First-principles data

[PET-OMat-S (machine-learned potential)] lanthanum germanide LaGe₅ (Immm), (100)-plane biaxial strain: +1.5%: lowest optical phonon at the zone centre (negative if imaginary) = 55.77 cm⁻¹
[PET-OMat-S (machine-learned potential)] tetragonal Mn₃Ga, uniaxially strained by +2% along [001], zero transverse strain (remark: without LO-TO splitting): highest zone-center phonon frequency = 252 cm⁻¹